crystal & space group & system & theory & remark & result & observed \\
\hline
HfTiTaPd & P4mm & (110) surface, 6.8 Å film & HISS & doubtful: it includes the strain energy of another functional's geometry & specific surface energy 2.2 J/m^2 & - \\
trigonal Cd2Mg2S3Se & P3m1, trigonal & substitutional Cl on the S site (site 2 of 3), 1/12 substitution & PBEsol & - & substitution energy 1.0 eV & - \\
monoclinic Au9Mg2 & C2/m, monoclinic & - & PBEsol & - & θD from the mean sound velocity 193.7 K & - \\
trigonal W3NbS3Se5 & P3m1, trigonal & neutral vacant S site (site 1 of 3), 36-atom supercell & LDA & - & DOS within ~0.4 eV of EF 0.307 states/eV per atom & - \\
W3Cr & Fm-3m & Ni substituting for Cr, 1 in 8 & PBEsol & doubtful & substitution energy 0.8 eV & - \\
cubic Ni4AuZr & F-43m, cubic & - & r2SCAN & doubtful: the average over energy may be far from the value at the Fermi level itself, and can even change the other way & DOS within ~0.4 eV of EF 0.678 states/eV per atom & - \\
thortveitite-type In2Ge2O7 & C2/m, monoclinic & substitutional Si on the Ge site, Si doping level: 16.7% & HSE06 & - & calculated widest DOS gap near the Fermi level EF 4.019 eV; calculated occupied-unoccupied gap 4.019 eV & undoped In2Ge2O7 (C2/m): band gap = 4.43 eV \\
hexagonal Rh3YB2 & P6/mmm, hexagonal & substitutional S on the B site, 1/12 substitution & r2SCAN & - & a 5.388 Å; cell length c 3.185 Å; average distance from the impurity site to the 6 nearest atoms 2.411 Å; per-atom volume change ΔV/V0 2.050 % & - \\